First-principles data

Formula & Space group & Case & Theory & VBM depth below vacuum [eV] \\
\hline
Sr$_2$Al$_2$S$_5$(100) surface & #92 & - & r2SCAN & 5.56 \\
LiCaN & Pnma & (011) surface & r2SCAN & 2.75 \\